Computed values

1. BaSrPdSi3 (space group Fmmm): r2SCAN interband ε2 (0.5 eV) 36, interband ε2 (0.75 eV) 21, interband ε2 (1 eV) 19, interband ε2 (1.25 eV) 14, interband ε2 (1.5 eV) 15, interband ε2 (2 eV) 7.1
2. HfTiFe2 (space group P4/mmm): r2SCAN interband ε2 (0.5 eV) 25, interband ε2 (0.75 eV) 23, interband ε2 (1 eV) 20, interband ε2 (1.25 eV) 18, interband ε2 (1.5 eV) 21, interband ε2 (2 eV) 34